Calculated properties

beta-carborundum, (1 1 0) surface plane, 4.6 Å layer with hydrogen surface passivation
functional: PBE+D3(BJ)
remark: doubtful: it includes the strain energy of another functional's geometry
surface energy relative to the bulk and H2 molecules: 0.200 J/m²

4H-germanium (P6₃/mmc, No. 194), (0001) surface plane, 20.0 Å layer with hydrogen surface passivation
functional: LDA
surface energy relative to the bulk and H2 molecules: 0.148 J/m²